When Hf₃ON₃ in I-43m is calculated with r²SCANh, the mass density is 10.70 g/cc and the energy above the convex hull of competing phases is 114 meV atom⁻¹.
We ran r²SCAN on tantalum oxide (TaO) in Pm-3m and found that its mass density is 13.17 g/cc, its energy above the convex hull of competing phases is 23 meV atom⁻¹, its atomization energy per atom is 7.56 eV per atom and its electronic density of states at the Fermi level N(EF) is 0.27 per eV per atom.
We ran r²SCAN+rVV10 on LiZr₂RhIrCuSn₂ in P3m1 and found that its mass density is 9.29 g/cc, its energy above the convex hull of competing phases is 177 meV atom⁻¹, its atomization energy per atom is 5.33 eV per atom and its electronic density of states at the Fermi level N(EF) is 0.48 per eV per atom.
We ran r²SCAN on hafnium zirconium oxide (HfZr₂O₃) in P-62m and found that its mass density is 8.86 g/cc, its energy above the convex hull of competing phases is 14 meV atom⁻¹, its atomization energy per atom is 7.26 eV per atom and its electronic density of states at the Fermi level N(EF) is 0.03 per eV per atom.
We ran r²SCAN on cubic ReO₃ and found that its mass density is 7.39 g/cc, its energy above the convex hull of competing phases is -129 meV atom⁻¹, its atomization energy per atom is 5.72 eV per atom and its electronic density of states at the Fermi level N(EF) is 0.21 per eV per atom. As measured, it has a density of 7.43 g/cm³.
We ran r²SCAN+U on potassium iron platinum oxide (KFePtO₄) in Pmmn and found that its mass density is 5.78 g/cc and its energy above the convex hull of competing phases is -16 meV atom⁻¹.
We ran r²SCAN+rVV10 on lithium vanadium sulfide (LiVS₂) in P6₃/mmc and found that its mass density is 3.45 g/cc, its energy above the convex hull of competing phases is 26 meV atom⁻¹ and its atomization energy per atom is 4.53 eV per atom.
When BeSiP₂ in I-42d is calculated with r²SCAN, the mass density is 2.46 g/cc, the energy above the convex hull of competing phases is -153 meV atom⁻¹ and the atomization energy per atom is 4.27 eV per atom.
We ran r²SCAN on TlW₂SbO₈ in P-1 and found that its mass density is 7.26 g/cc, its energy above the convex hull of competing phases is 37 meV atom⁻¹ and its atomization energy per atom is 5.56 eV per atom.
When Y₂MnCo₃ intermetallic in R-3m is calculated with r²SCAN, the mass density is 6.95 g/cc, the energy above the convex hull of competing phases is 55 meV atom⁻¹, the atomization energy per atom is 4.37 eV per atom and the electronic density of states at the Fermi level N(EF) is 0.78 per eV per atom.
We ran r²SCAN0 on sodium holmium fluoride (NaHoF₄) in C2/c and found that its mass density is 5.66 g/cc.
When Tl2CuBrCl2 in Cmmm is calculated with r²SCAN, the mass density is 6.08 g/cc and the energy above the convex hull of competing phases is 81 meV atom⁻¹.
When scandium hafnium nitride (Sc₅Hf₂N₇) in Immm is calculated with GGA-PBEsol, the mass density is 7.22 g/cc, the energy above the convex hull of competing phases is 0 meV atom⁻¹ and the electronic density of states at the Fermi level N(EF) is 0.16 per eV per atom.
When Y₃Zn₂Al₂Ge₄As in R3m is calculated with r²SCAN, the mass density is 5.22 g/cc, the energy above the convex hull of competing phases is 87 meV atom⁻¹, the atomization energy per atom is 4.06 eV per atom and the electronic density of states at the Fermi level N(EF) is 0.36 per eV per atom.
We ran r²SCAN on Pt₂Al intermetallic in I4/mmm and found that its mass density is 15.85 g/cc, its atomization energy per atom is 5.84 eV per atom and its electronic density of states at the Fermi level N(EF) is 0.327 per eV per atom.
We ran r²SCAN+rVV10 on yttrium ruthenium boride (YRu₃B₂) in P6/mmm and found that its mass density is 8.82 g/cc, its energy above the convex hull of competing phases is -1 meV atom⁻¹, its atomization energy per atom is 6.67 eV per atom and its electronic density of states at the Fermi level N(EF) is 0.59 per eV per atom.